Ag₂CdSiSe₂Te₂(110) surface (No. 42), 9.1 Å slab | DFT (LDA) | IP 5.40 eV
chalcopyrite ZnSiAs2 (I-42d) | DFT-PBEsol | direction-averaged hole mass mh (harmonic mean) 0.151 m_e
Hf₄NiSi (hafnium nickel silicide) (No. 124) | PET-OMat-S (machine-learned potential) | lowest zone-center optical phonon frequency (negative if imaginary) 81.82 cm-1
LiNbO3-type zinc metagermanate, rhodium substituting for germanium (Rh_Ge), 1 out of 8 | hybrid DFT (HSE06) | ΔE_sub 3.17 eV
AlBP2 (Pmn21), (100) surface, 12.1 Å film | hybrid DFT (HSE06) | average nearest-neighbor distance ⟨dNN⟩ 2.051 angstrom | slab thickness between the outermost nuclei 11.34 angstrom | smallest interatomic separation 1.873 angstrom
LaZn₂In intermetallic, slab cut parallel to the (001) plane, around 8 Å in thickness, indices relative to the ordered structure's axes, outermost In exchanged for Cd | DFT-PBEsol | average nearest-neighbor distance ⟨dNN⟩ 2.768 angstrom | out-of-plane distance between the outermost atoms 5.193 angstrom | shortest interatomic distance between a substituted site and the remainder of the film 2.798 angstrom
europium hydride bromide (No. 129) | DFT-PBEsol | largest on-site spin moment 6.721 μB
hP12-tungsten diboride (No. 194), vanadium substituting for tungsten, 1 out of 16 | DFT (r2SCAN) | average DOS within approximately ±0.4 eV of the Fermi level 0.256 states/eV per atom
1T-titanium disulphide | r2SCAN+rVV10 | lattice parameter a 3.410 angstrom | c-axis length 5.740 angstrom; vs lab value: a = 3.405, c = 5.69 Å (octahedral)
PdAl intermetallic (No. 198), arsenic substituting for aluminum (As_Al), 1 out of 16 | DFT (r2SCAN) | average DOS within approximately ±0.4 eV of the Fermi level 0.177 states/eV per atom
Mg₃RhCu₂ intermetallic (No. 123), (110) facet, 11.1 Å slab | v2-sregTM | electron work function 4.18 eV
Sr₂BiI (strontium bismuth iodide), slab cut parallel to the (11-20) plane, around 10 Å in thickness, indices relative to the ordered structure's axes, outermost Bi exchanged for Sb | DFT-PBEsol | average nearest-neighbor distance ⟨dNN⟩ 3.225 angstrom | out-of-plane distance between the outermost atoms 7.562 angstrom | shortest interatomic distance between a substituted site and the remainder of the film 3.167 angstrom
LaRhNP (No. 129) | mBEEF | average DOS within approximately ±0.2 eV of the Fermi level 0.405 states/eV per atom
Zn₄RuO₆ (zinc ruthenium oxide) (No. 167) | v2-sregTM | net spin moment 0.18 μB per atom
TiIn₃ intermetallic (No. 139) | HISS | average DOS within approximately ±0.4 eV of the Fermi level 0.349 states/eV per atom
Co7Pd3 (P-6m2) | EAM (force field) | elastic stiffness c44 50.84 GPa | νH 0.353
InAl₄P₄Sb (No. 160), neutral indium-on-aluminum antisite (In_Al) (site 4 of 4), 40-atom simulation cell, with respect to the elemental phases | hybrid DFT (HSE06) (remark: doubtful: it includes the strain energy of another functional's geometry) | formation enthalpy 0.66 eV
TaNb₂Ge₂ (tantalum niobium germanide) (No. 127), arsenic substituting for germanium (As_Ge), 1 out of 12 | DFT (r2SCAN) | lattice parameter a 6.838 angstrom | c-axis length 3.558 angstrom | average bond length at the dopant site (9 nearest neighbors) 2.678 angstrom | change in average atomic volume 0.101 %
Ta₂Co intermetallic (No. 140), hafnium substituting for tantalum (Hf_Ta), 1 out of 16 | DFT-PBEsol | average DOS within approximately ±0.4 eV of the Fermi level 0.931 states/eV per atom
Sr₂PdNiAs₄ (strontium palladium nickel arsenide) (No. 38), (110) facet, 7.8 Å slab | DFT-PBEsol | surface energy 0.85 J m-2
TiSnSSe₃, two-dimensional crystal | hybrid DFT (HSE06) | average DOS within approximately ±0.4 eV of the Fermi level 0.113 states/eV per atom
Sn₅Te₆ (tin telluride) (No. 12) | MACE-MPA-0 (machine-learned potential) | lowest zone-center optical phonon frequency (negative if imaginary) 21.89 cm-1
RhCo₇ intermetallic (No. 187), ruthenium substituting for cobalt (Ru_Co) (site 2 of 3), 1 out of 21 | DFT (r2SCAN) | average DOS within approximately ±0.4 eV of the Fermi level 0.870 states/eV per atom | spin polarisation in the vicinity of the Fermi level -59.01 % | total spin magnetic moment of the cell 39.67 μB | largest on-site spin moment 1.954 μB
SrPd2Au4 (I4/mmm) | r2SCAN+SOC | average DOS within approximately ±0.2 eV of the Fermi level 0.338 states/eV per atom